According to PBEsol, wurtzite-type GaN with zinc substituted on 8.33% and titanium on 8.33% of the cation sites ((0001) film at 0% biaxial strain, one quasi-random Ga40Zn4Ti4N48 cell) (remark: not checked against measurements) has a static k value perpendicular to the c-axis at fixed strain of 11.10 and an ε_∥(0) for E ∥ c at fixed strain of 13.12. According to r2SCAN, wurtzite AlN with 33.3% Sc on the cation sublattice, the Sc atoms occupying only every other basal plane (stress-free, Al32Sc16N48 cell) has a static k value perpendicular to the c-axis at fixed strain of 9.65 and an ε_∥(0) for E ∥ c at fixed strain of 11.44. According to HSE06, Gd-substituted wurtzite GaN (8.33% cation-site substitution) (stress-free, one quasi-random Ga44Gd4N48 cell) (remark: not checked against measurements) has a static k value perpendicular to the c-axis at fixed strain of 9.89 and an ε_∥(0) for E ∥ c at fixed strain of 11.33. At the r2SCAN+rVV10 level, Mg,O-codoped wurtzite Al0.67Sc0.33N with 4.17% of the cation sites occupied by Mg and 4.17% of the anion sites by O (stress-free, one quasi-random Al30Sc16Mg2N46O2 cell) shows a static k value perpendicular to the c-axis at fixed strain of 9.31 and an ε_∥(0) for E ∥ c at fixed strain of 13.75. According to HSE06, wurtzite-type AlN with gallium substituted on 4.17% and lutetium on 4.17% of the cation sites (stress-free, one quasi-random Al44Ga2Lu2N48 cell) has a static k value perpendicular to the c-axis at fixed strain of 8.00 and an ε_∥(0) for E ∥ c at fixed strain of 9.51. According to r2SCAN, wurtzite-type GaN with zinc substituted on 16.7% and titanium on 16.7% of the cation sites ((0001) film at -2% biaxial strain, one quasi-random Ga32Zn8Ti8N48 cell) (remark: not checked against measurements) has a static k value perpendicular to the c-axis at fixed strain of 10.98 and an ε_∥(0) for E ∥ c at fixed strain of 12.63. At the HSE06 level, B-substituted wurtzite GaN (12.5% cation-site substitution) (stress-free, one quasi-random Ga42B6N48 cell) (remark: not checked against measurements) shows a static k value perpendicular to the c-axis at fixed strain of 9.62 and an ε_∥(0) for E ∥ c at fixed strain of 10.96. At the r2SCAN+rVV10 level, Ca-substituted wurtzite ZnO (25% cation-site substitution) ((0001) film at -1% biaxial strain, one quasi-random Zn36Ca12O48 cell) (remark: not checked against measurements) shows a static k value perpendicular to the c-axis at fixed strain of 8.23 and an ε_∥(0) for E ∥ c at fixed strain of 9.83.